First-principles data

- Cd2TeSe (space group R3m): r²SCAN+rVV10 calculated bandgap 0.62 eV
- Ge3N4 (space group P31c): r²SCAN density ρ 5.24 g/cm3, formation energy ΔE_cp relative to the most competing phases -155 meV/atom, cohesive energy per atom 4.56 eV per atom [lab value: density = 5.25 g/cm³ (α)]
- ZnBeSi2N4 (space group Pc): r²SCAN electron effective mass for density of states calculations 0.39 m_0, hole density-of-states effective mass 4.53 m_0, minimum energy separation to the next conduction band for states near the CBM 1.06 eV, m*_e along the lightest axis 0.37 m_0, m*_e along the heaviest axis 0.42 m_0, absolute CBM offset between spin channels 0.00 eV
- stannite Cu2CdSnTe4, interstitial Co (Co_i): the study of a defect (r²SCAN+rVV10, against HSE06's band edges) E_form (mid-gap Fermi level, growth conditions favoring the defect) 1.90 eV, interstitial E_f at E_F = E_g/2 (elemental chemical potential) 1.72 eV